RbLiF2 (space group C2/c); DFT-HSE06; calculated minimum direct energy gap: 8.60 eV; calculated energy gap including spin-orbit interaction: 8.58 eV
As1 K1 O5 Sn1 (space group Pna21, #33); DFT-HSE06; calculated minimum direct energy gap: 4.27 eV; calculated energy gap including spin-orbit interaction: 4.27 eV; calculated smallest direct gap including spin–orbit coupling (SOC): 4.27 eV
Bi1 Co1 O5 P1 (space group P21/c, #14); DFT-HSE06; calculated minimum direct energy gap: 4.59 eV; calculated energy gap including spin-orbit interaction: 4.18 eV
Bi2 Pb2 S1 Te4 (space group P-3m1, #164); DFT-HSE06; calculated minimum direct energy gap: 0.96 eV; calculated energy gap including spin-orbit interaction: 0.07 eV; calculated smallest direct gap including spin–orbit coupling (SOC): 0.07 eV
Bi1 Cu1 Hf1 S4 (space group Imma, #74); DFT-HSE06; calculated minimum direct energy gap: 1.36 eV; calculated energy gap including spin-orbit interaction: 1.13 eV; calculated smallest direct gap including spin–orbit coupling (SOC): 1.30 eV
C14H13N3O4S (space group P-1, #2); DFT-HSE06; calculated minimum direct energy gap: 2.86 eV; calculated energy gap including spin-orbit interaction: 2.80 eV
Al2 B1 Ca2 Fe1 O16 Si4 (space group P-1, #2); DFT-HSE06; calculated minimum direct energy gap: 2.57 eV
Se4 Sn3 Sr1 (space group Pm, #6); r2SCAN+rVV10; calculated minimum direct energy gap: 0.78 eV; calculated energy gap including spin-orbit interaction: 0.67 eV
Cu1 F1 Li1 O4 S1 (space group C2/c, #15); DFT-r2SCAN; calculated minimum direct energy gap: 1.64 eV
C10H8CdCl2I2N2 (space group P21/c); DFT-HSE06; calculated minimum direct energy gap: 3.77 eV; calculated energy gap including spin-orbit interaction: 3.46 eV; calculated smallest direct gap including spin–orbit coupling (SOC): 3.67 eV
Ce1 K1 Nb1 O5 (space group C2/c, #15); DFT-HSE06; calculated minimum direct energy gap: 4.01 eV; calculated energy gap including spin-orbit interaction: 3.88 eV; calculated smallest direct gap including spin–orbit coupling (SOC): 3.90 eV
Gd1 Na1 O1 Se1 (space group I-4m2, #119); DFT-HSE06; calculated minimum direct energy gap: 2.89 eV
Co1 La2 Ni1 O6 (space group R-3, #148); DFT-HSE06; calculated minimum direct energy gap: 1.91 eV
Ca1 Cl2 Cu2 O4 Sr2 (space group I4/mmm, #139); DFT-HSE06; calculated minimum direct energy gap: 3.47 eV
K1 P2 Sb1 Se6 (space group P21, #4); DFT-HSE06; calculated minimum direct energy gap: 2.62 eV; calculated energy gap including spin-orbit interaction: 2.48 eV; calculated smallest direct gap including spin–orbit coupling (SOC): 2.58 eV
Al1 Mg1 Np1 O6 (space group P-31c, #163); DFT-HSE06; calculated minimum direct energy gap: 2.64 eV; calculated energy gap including spin-orbit interaction: 2.39 eV; calculated smallest direct gap including spin–orbit coupling (SOC): 2.39 eV
Ba1 F1 Sb1 Se2 (space group P-1, #2); DFT-HSE06; calculated minimum direct energy gap: 2.11 eV; calculated energy gap including spin-orbit interaction: 1.79 eV; calculated smallest direct gap including spin–orbit coupling (SOC): 2.03 eV
As3 O9 Sc1 (space group Cc, #9); DFT-HSE06; calculated minimum direct energy gap: 5.48 eV; calculated energy gap including spin-orbit interaction: 5.40 eV
AuPuBr4 (space group C2/c); r2SCAN+rVV10; calculated minimum direct energy gap: 1.02 eV; calculated energy gap including spin-orbit interaction: 0.84 eV
Ba1 Ca5 Te6 (space group C2/m, #12); DFT-HSE06; calculated minimum direct energy gap: 2.97 eV; calculated energy gap including spin-orbit interaction: 1.96 eV; calculated smallest direct gap including spin–orbit coupling (SOC): 2.80 eV
F5 Fe1 Li2 (space group Cmcm, #63); DFT-HSE06; calculated minimum direct energy gap: 5.10 eV
Br1 La1 Mo1 O4 (space group Pc, #7); DFT-r2SCAN; calculated minimum direct energy gap: 2.35 eV
Ba1 Np1 O5 Rb2 (space group Immm, #71); DFT-HSE06; calculated minimum direct energy gap: 4.03 eV
Gd1 Li1 Te2 (space group R-3m, #166); DFT-HSE06; calculated minimum direct energy gap: 1.79 eV; calculated energy gap including spin-orbit interaction: 1.24 eV